DFT results

## cubic cadmium selenide (110) contacted by PrMg2(110)
r2SCAN+rVV10 with HSE06 band edges results
remark: this method failed a lab check: a barrier's change between two metals on one substrate; 4f levels left out
barrier height ΦBn: -0.33 eV
barrier height ΦBp: 1.72 eV

## lanthanum(001)/gallium nitride (11−20) interface
r2SCAN+rVV10 with HSE06 band edges results
barrier height ΦBn: 1.32 eV

## P-3m1 Sc2C(01-11) on P63mc AlN(10-10)
r2SCAN+rVV10 with HSE06 band edges results
remark: this method failed a lab check: a barrier's change between two metals on one substrate
barrier height ΦBn: 2.33 eV
barrier height ΦBp: 3.31 eV

## a-Ga2O3/In2AsP interface
r2SCAN with hybrid band edges results
remark: a learned potential made the glass; this method failed its lab check
conduction band offset (Ga2O3 relative to In2AsP): 0.741 eV
valence band offset (barrier for holes): 3.202 eV

## Nb3Se4 on AlGaAs2(110)
r2SCAN with HSE06 band edges results
remark: this method failed its lab check
barrier height ΦBn: 1.04 eV
barrier height ΦBp: 0.70 eV

## film of Au3Zn on gallium phosphide (110)
r2SCAN with HSE06 band edges results
remark: this method failed its lab check
barrier height ΦBn: 1.56 eV
barrier height ΦBp: 0.68 eV

## monolayer PtSe2 on As(01-12)
r2SCAN+rVV10 with HSE06 band edges results
remark: this method failed a lab check: a barrier's change between two contacts, against spectra
barrier height ΦBn: 0.537 eV
barrier height ΦBp: 1.204 eV

## hexagonal silicon nitride (10-10) contacted by TbHg(100)
r2SCAN+rVV10 with HSE06 band edges results
remark: this method failed a lab check: a barrier's change between two metals on one substrate; 4f levels left out
barrier height ΦBn: 3.02 eV
barrier height ΦBp: 2.77 eV